Calculated properties

compound  symmetry  functional  remark  result
orthorhombic BaAl4S7  Pmn2_1  DFT-r2SCAN  -  bulk/shear modulus ratio 1.69; longitudinal wave velocity 4.72 km s⁻¹; transverse speed of sound 2.71 km s⁻¹; mean sound velocity vm 3.01 km s⁻¹; TD 315 K; amorphous limit of the lattice thermal conductivity 0.70 W/mK
triclinic C15H11NO4  P-1  r2SCAN+rVV10  -  volume 9.2 A^3/atom
triclinic C10H10O4  P-1  r2SCAN+rVV10  -  average volume of carbon atoms by Bader partitioning 9.1 Å3; average volume of hydrogen atoms by Bader partitioning 5.7 Å3; average volume of oxygen atoms by Bader partitioning 16.1 Å3
tetragonal MnInTaO6  P4_2nm  r2SCAN+U  -  modulus of rigidity (G) 101 GPa; elastic modulus (E) 264 GPa; Poisson's ratio 0.30; ρ_calc 7.35 g/cc; modulus of hydrostatic compression 220 GPa; universal elastic anisotropy (AU) 1.4
monoclinic KCoTaSe3  P2_1/m  DFT-r2SCAN  -  first-neighbor distance r(Co–Se) 2.37 Å; first-neighbor distance r(Ta–Se) 2.51 Å; first-neighbor distance r(K–Se) 3.22 Å
tetragonal Y2MgIr4Si3  P-4m2  DFT-r2SCAN  -  g(EF) 0.59 per eV per atom
monoclinic CsPrP4O12  P2_1  DFT-r2SCAN  4f levels left out  E_hull 6 meV atom⁻¹; ρ_calc 3.35 g/cc
MnGe6Se8  R-3  r2SCAN+rVV10  -  K0 27 GPa
tetragonal SrCu4In2  I4/mcm  DFT-r2SCAN  -  formation energy per atom -0.19 eV atom⁻¹
YMg2Au  F-43m  DFT-r2SCAN  -  volume 21.4 A^3/atom
rhombohedral SrLa2Mg9  R-3m  DFT-r2SCAN  -  modulus of rigidity (G) 18.6 GPa; elastic modulus (E) 47.2 GPa; Poisson's ratio 0.27; ρ_calc 2.87 g/cc; modulus of hydrostatic compression 34.0 GPa; universal elastic anisotropy (AU) 0.18
triclinic SrZnSn(PO4)2  P-1  DFT-r2SCAN  -  C24 3.5 GPa; C25 -3.1 GPa; C26 5.7 GPa; C34 -6.6 GPa; C35 -13.1 GPa; C36 11.9 GPa